Calculated properties

When a complex of a substitutional chlorine impurity at the oxygen site and a substitutional magnesium impurity at the zirconium site in monoclinic zirconia (charge -2, spin 1/2, on the O site with 3 Zr at a mean 2.09 Å, about C1 symmetry, nucleus: Zr with 7 O at 2.04 to 2.30 Å, 5.63 Å from the atom with the most spin) is calculated with r2SCAN on HSE06 geometries (remark: hardly checked against measurements for such a metal; the orbital term is left out, and may be large; the isotropic part lacks core polarization; in a test radical the isotropic part was over 25% off the all-electron value), the ⁹¹Zr anisotropic hyperfine coupling constant b (A∥ = a + 2b) is 0.43 MHz.
We ran HSE on Al on Hf's site next to C on O's site in HfZrO4 [Pc] (polar orthorhombic phase, Hf and Zr in alternate (001) planes, charge 0, spin 1/2, on the O site with 2 Hf and 1 Zr at a mean 2.11 Å, about C1 symmetry, nucleus: Zr with 7 O at 2.03 to 2.78 Å and 1 C at 2.31 Å, 2.31 Å from the atom with the most spin) (remark: the isotropic part lacks core polarization) and found that its ⁹¹Zr anisotropic hyperfine coupling constant b (A∥ = a + 2b) is -0.70 MHz.